DFT results

* monoclinic ZrHf₃Sc in Cm, monoclinic: rev-vdW-DF2 electronic density of states near the Fermi level (within about 0.4 eV) 1.384 states/eV per atom, formation energy referenced to the I4/m phases of ScZr₄ and ScHf₄ -14.24 meV/atom